| Compound | Functional | Remark | Decadic logarithm of the forward rate coefficient in s⁻¹ at 200 °C | Decadic logarithm of the forward rate coefficient in s⁻¹ at 300 °C | Decadic logarithm of the forward rate coefficient in s⁻¹ at 400 °C | log10 of the reverse reaction rate per site in s⁻¹ at unit coverages and 300 °C |
|---|---|---|---|---|---|---|
| surface reaction BBB_ads → B2_ads + B_ads on single-crystal Mo(110) | harmonic transition-state theory on rev-vdW-DF2 | this method missed its lab check on barriers; a much lower path may exist | 0.3 | 2.6 | 4.2 | 8.5 |